Simulation summary

Task: estimate the LDA result for tetragonal Mg2PdZn (space group P4/mmm, #123) (under uniaxial strain of +0.5% in the [001] direction) (remark: doubtful).
Answer: mean Fermi velocity 9.595 10⁵ m/s

Task: estimate the PBE result for orthorhombic TiTaAl2 (space group Pmmm, #47).
Answer: volume 16 Å³/atom

Q: What does PBE+D3(BJ) give for trigonal CaMg2Bi2 (space group P-3m1, #164) (+1% equibiaxial strain in (0001))?
A: The mean electron mass is 0.04 m_e.

Q: What does SevenNet-l3i5 (machine-learned potential) give for trigonal TiSi3O8 (space group P3m1, #156) (+4.5% equibiaxial strain in (10-10))?
A: The volume is 20 Å³/atom.

Task: estimate the r²SCAN result for orthorhombic NbWO4 (space group Pmn21, #31) (+3.6% equibiaxial strain in (001)).
Answer: theoretical band gap 0.0 eV

Q: What does MACE-MPA-0 (machine-learned potential) give for Ti2CoAl3 (space group Pmm2)?
A: The energy of formation is -0.4 eV/atom.

Q: What does PBE give for trigonal Fe2Co7Pd (space group P3m1, #156)?
A: The energy of formation is 0.1 eV/atom.

Task: estimate the PBEsol result for trigonal LaLuSc2O6 (space group P-3m1, #164).
Answer: mean electron mass 0.93 m_e